Simulation summary

With r2SCAN+rVV10 on r2SCAN geometries, we obtain for the recoil ejection of Hf from the surface of reconstructed clean monoclinic HfO2(001) in which each replaced O then gave way to 2 Cl, at 2.8 per nm² (outward normal kick, Hf site with 4 Hf-O and 2 Hf-Cl bonds to the surface, 3.39 Å down from the uppermost atom, 1.06 nm² surface cell at 0 K) (remark: not checked against measurements) a vertical dissociation energy for removing a neutral hafnium atom at fixed geometry of 24.15 eV. With RPBE//rev-vdW-DF2, we obtain for the reaction MoOCl4* → MoCl4* + O* on Si-terminated tetragonal MoSi2(112) precovered with 6.5 CH3 per nm² (1.24 nm² cell) (remark: the layer has a lower arrangement that the search missed; the saddle has no imaginary mode on a rigid slab; the surface itself rearranges; the layer rearranges into a higher form than its reference, and a lower one may exist; may include a further rebuilding of the surface; the clean surface's value is doubtful) a transition-state destabilization relative to the clean surface, both energies referenced to the gas (positive = less stable) of 3.43 eV. Calculations on Co at the Ir/SiO2 coincidence phase boundary, (111) plane of Ir against the O-terminated (0001) plane of α-quartz SiO2 (interfacial solute density of one atom per 0.83 nm², 13:4 surface cells in coincidence at 13.9°, SiO2 side strained by -0.4% and -0.4%) with r²SCAN (remark: this method missed its lab check; an idealized interface, with no sites tried inside the SiO2; the partner has distorted; the fracture surfaces are metastable; the bare oxygen-rich face may have a lower form) yield a Rice-Wang ΔW_sep per solute, solute retained on the cleaved Ir surface (< 0 embrittling) of 0.96 eV and a solute-induced change in work of separation, with the solute on the Ir side after fracture of 0.18 J/m². Calculations on the removal of one surface atom as Ga(g) on O adsorbed on clean GaAs(110), coverage 2.2 nm⁻² (periodic surface cell, 1.35 nm² in area) with r2SCAN+rVV10 (remark: not checked against measurements; a rebuilt layer, which a real surface needn't reach; an upper bound) yield a lowest-energy removal cost among the sites examined, any ligands taken off the surface of 6.54 eV. With r²SCAN, we obtain for Ta migration by the vacancy mechanism in rutile SnO2 in P42/mnm (path: the lowest for long-range travel along one line, on Sn's site, paired with a vacancy of Sn, charge -3) (remark: not checked against measurements) a migration energy of 3.79 eV, a ΔV_m (> 0 if the migration barrier rises under compression) of 0.8 Å3, a strain derivative of the migration barrier for biaxial strain in the (001) plane (tensile positive) of -43 meV/%, a minimum strain derivative of the migration barrier over orientations, uniaxial stress along [100] (tensile strain positive) of -108 meV/% and a max. dE_m/dε over orientations (uniaxial stress ∥ [100], tensile ε > 0) of 91 meV/%. With r2SCAN-D4/SMD//B3LYP-D4, we obtain for the OH⁻-induced splitting of the Si–N bond of the water-solvated silicon nitride cluster SiF3-N(SiH3)2 (6 additional explicit water molecules, 1 M etchant, associative pathway, not the lowest path found) (remark: this method missed its lab check; rough, as a constrained structure stands in for a saddle; ωB97M-V's Si-N barriers are far below those from measured etch rates) a Δ‡G at 25 °C (greatest increase from the reactants or any preceding local minimum) of 69.0 kJ/mol. Calculations on a Ga atom (bonded to 4 O; 3.41 Å from the defect) at an O vacancy (charge 0; the missing O was bonded to 1 Ga and 2 Zn; nearest metals Zn at 1.3 Å, Ga at 1.6 Å, Zn at 2.2 Å, Zn at 3.4 Å and Ga at 3.4 Å) in amorphous Ga-Zn mixed oxide with a molar Ga-to-Zn ratio of 1:2 with LAK on r2SCAN geometries (remark: such values missed their lab check; a learned potential made the glass) yield a NQCC C_Q for Ga-71 of -10.6 MHz. With r2SCAN ΔSCF on r2SCAN+rVV10 geometries, we obtain for an N atom (in C4H13HfN2O; bonded to 2 C and Hf) of the adsorbed product of the step O-Hf(NMe2)3* + H2O → O-Hf(NMe2)2(OH)* + HNMe2 (earlier: Hf(NMe2)4 binds at O-H and loses NMe2 as HNMe2) on amorphous InGaZnO4 with 6.9 OH per nm² (coverage 0.86 per nm²) (remark: not checked against measurements; one small patch, and a learned potential made the glass; the surface is metastable, as it has a lower form; the product may have lower forms) a ΔE_B(N 1s) vs. N bonded to 2 C and 1 Hf in Hf(NMe2)4(g) of -0.41 eV, a N 1s BE shift due to initial-state effects, relative to N with bonds to 2 C and Hf in Hf(NMe2)4 vapor of 0.34 eV and a N 1s final-state shift referenced to N bonded to 2 C and Hf in gaseous TDMAHf of -0.75 eV.